Simulation summary

optB86b-vdW run on few-layer MoSe2 (5 layers, AbA BcB AbA CaC AbA stacking order), stacking order: bottom → top, anions: uppercase (remark: not checked against measurements; sensitive to the choice of valence shells) finished: spacing between the facing atomic planes of layers 1 and 2 (from the bottom) = 3.167 Å, spacing between the facing atomic planes of layers 2 and 3 (from the bottom) = 3.168 Å, spacing between the facing atomic planes of layers 3 and 4 (from the bottom) = 3.169 Å, spacing between the facing atomic planes of layers 4 and 5 (from the bottom) = 3.169 Å
optB86b-vdW run on a 6-layer stack of WSe2 in AbA BcB CaC BcB AbA BcB stacking, sites lettered from the bottom, anions in capitals (remark: not checked against measurements; sensitive to the choice of valence shells) finished: spacing between the facing atomic planes of layers 1 and 2 (from the bottom) = 3.198 Å, spacing between the facing atomic planes of layers 2 and 3 (from the bottom) = 3.197 Å, spacing between the facing atomic planes of layers 3 and 4 (from the bottom) = 3.198 Å, spacing between the facing atomic planes of layers 4 and 5 (from the bottom) = 3.198 Å, spacing between the facing atomic planes of layers 5 and 6 (from the bottom) = 3.199 Å